DFT results

Formula  System  Method  Remark  Result
zinc-doped AlAs (F-43m) with a dopant concentration of 3.4×10²⁰ atoms/cm³ (1.56% of the aluminum replaced)  periodic charge-neutral doping, pristine r2SCAN lattice constants, SOC not included  TASK on r²SCAN geometries  not checked against measurements  doping-induced shift of the lowest sublevel of the split valence band edge -0.269 eV; spectral weight w of the lowest-lying state split from the VB edge 13 %; change in energy with doping of the next-to-lowest level arising from valence band edge splitting 0.091 eV; spectral weight of the second-lowest sublevel of the split valence band edge 85 %
AlP (F-43m) with Ge on 1.56% of the P sites (3.8×10²⁰ cm⁻³)  periodic array of neutral dopants, at the undoped r2SCAN lattice, site symmetry 3m, no spin-orbit coupling  TASK on r²SCAN geometries  not checked against measurements; another form is close in energy, and other methods may prefer it; the valence band edge is ill-defined  shift due to doping of the lowest-energy majority-spin level arising from the splitting of the valence band maximum (VBM) -0.182 eV; spectral weight of the lowest majority-spin VBM-derived level 11 %; doping-induced shift of the second-lowest level of the split valence band edge (majority spin) -0.134 eV; spectral weight of the second-lowest majority-spin level derived from the valence-band edge 35 %; shift on doping of the third-lowest level into which the valence band edge splits, majority spin 0.149 eV; spectral weight of the third-lowest VBM-derived level (majority spin) 22 %